{"compound": "ordered In1.5Ga0.5S2Te", "space_group": "No. 8", "method": "r²SCAN", "average nearest-neighbor distance around Ga (CN = 4) [Å]": 2.389, "average nearest-neighbor distance around In (CN = 4) [Å]": 2.576}
{"compound": "GdGa3O6", "space_group": "No. 12", "method": "GGA-PBEsol", "average nearest-neighbor distance around Ga (CN = 4) [Å]": 1.939, "average nearest-neighbor distance around Gd (CN = 4) [Å]": 2.259}
{"compound": "ordered Al0.5Ga0.5P0.375As0.5Sb0.125", "space_group": "No. 6", "method": "HSE", "average nearest-neighbor distance around Ga (CN = 4) [Å]": 2.455, "average nearest-neighbor distance around Al (CN = 4) [Å]": 2.451}
{"compound": "GaAl2Te3", "space_group": "No. 12", "method": "r2SCAN+D3(BJ)", "average nearest-neighbor distance around Ga (CN = 4) [Å]": 2.631}